At the r2SCAN+rVV10 on rescaled rev-vdW-DF2 geometries level, Zr in place of one Ti atom 3.8 Å below the Si/Ti-terminated Ti5Si3(0001) surface (remark: the same calculation in rev-vdW-DF2 missed its lab check on pure metals; the slab may have a lower magnetic state) shows a formation energy of substitutional Zr on the Ti site (referenced to the elemental solids) of 0.74 eV.

According to r2SCAN+rVV10 on rescaled rev-vdW-DF2 geometries, Zr in place of one Ti atom 4.2 Å below the TiN(100) surface (remark: the same calculation in rev-vdW-DF2 missed its lab check on pure metals) has a formation energy of substitutional Zr on the Ti site (referenced to the elemental solids) of 0.56 eV.

According to PBEsol on r2SCAN geometries, substitutional In on the Ta site in amorphous Ta39Al14N47 (averaged over sites) (remark: not checked against measurements; a learned potential made the glass) has a formation energy of the substitutional atom, bulk In and Ta references of 3.00 eV.

At the r2SCAN+rVV10 on rescaled rev-vdW-DF2 geometries level, Ir-substituted Al3Ti(110) (Al-terminated, one Al → Ir, site depth 5.4 Å) (remark: the same calculation in rev-vdW-DF2 missed its lab check on pure metals) shows a formation energy of substitutional Ir on the Al site (referenced to the elemental solids) of -0.50 eV.

According to rev-vdW-DF2, substitutional Pd at the Mo site 1.5 Å below the Si-terminated Mo3Si(110) surface (Pd moves off-site on relaxation) (remark: this method missed its lab check on pure metals) has a formation energy of substitutional Pd on the Mo site (referenced to the elemental solids) of 0.71 eV and an energy of segregation from the corresponding site 4.1 Å deep to this site (negative if favorable) of -0.55 eV.

At the r2SCAN+rVV10 on rescaled rev-vdW-DF2 geometries level, substitutional Zr at the Nb site 0.7 Å below the Si-terminated NbSi2(10-12) surface (remark: the same calculation in rev-vdW-DF2 missed its lab check on pure metals) shows a formation energy of substitutional Zr on the Nb site (referenced to the elemental solids) of -0.11 eV and an energy of segregation from the corresponding site 4.1 Å deep to this site (negative if favorable) of -0.38 eV.

At the RPBE on rescaled rev-vdW-DF2 geometries level, Si/Ti-terminated TiSi(210) with one Ti atom 5.1 Å below the surface replaced by H (axes b < c < a, H sits at the side of the vacancy, whose formation is included) (remark: the same calculation in rev-vdW-DF2 missed its lab check on pure metals) shows an energy to substitute H for Ti, with H from ½ H2(g) and Ti returned to Ti(s) of 3.26 eV.

According to rev-vdW-DF2, Mg in place of one Ti atom 1.0 Å below the Si-terminated C49-TiSi2(021) surface (axes a < c < b, Mg relaxes off the site) (remark: this method missed its lab check on pure metals; the real surface would probably be partly covered by its own adatoms) has a formation energy of substitutional Mg on the Ti site (referenced to the elemental solids) of 1.54 eV and an energy of segregation from the corresponding site 4.5 Å deep to this site (negative if favorable) of -1.30 eV.

According to RPBE on rescaled rev-vdW-DF2 geometries, Pt substituting for one Ni atom at a depth of 1.6 Å in Ni/Si-terminated NiSi(010) (axis convention b < a < c) (remark: the same calculation in rev-vdW-DF2 missed its lab check on pure metals) has a substitution energy of Pt for Ni relative to solid Pt and ferromagnetic bulk Ni of -0.29 eV and an energy of segregation from the corresponding site 5.0 Å deep to this site (negative if favorable) of -0.03 eV.

According to rev-vdW-DF2, substitutional In at a site 2.3 Å below the Ru(10-11) surface (remark: this method missed its lab check on pure metals) has a ΔE_sub (In from InH3(g) − 3/2 H2(g), Ru to Ru(s)) of -0.73 eV and an energy of segregation from the corresponding site 4.4 Å deep to this site (negative if favorable) of 0.28 eV.

At the r2SCAN+rVV10 on rescaled rev-vdW-DF2 geometries level, Pd in place of one Si atom in the top plane of the Si-terminated TaSi2(10-12) surface (remark: the same calculation in rev-vdW-DF2 missed its lab check on pure metals) shows a formation energy of substitutional Pd on the Si site (referenced to the elemental solids) of 1.18 eV and an energy of segregation from the corresponding site 4.2 Å deep to this site (negative if favorable) of -0.18 eV.

At the r2SCAN+rVV10 on rescaled rev-vdW-DF2 geometries level, substitutional Sc (Si site, 2.6 Å deep) in Si-terminated RhSi(011) (MnP prototype) (axis convention b < a < c) (remark: the same calculation in rev-vdW-DF2 missed its lab check on pure metals) shows a formation energy of substitutional Sc on the Si site (referenced to the elemental solids) of 0.16 eV and an energy of segregation from the corresponding site 4.2 Å deep to this site (negative if favorable) of -0.93 eV.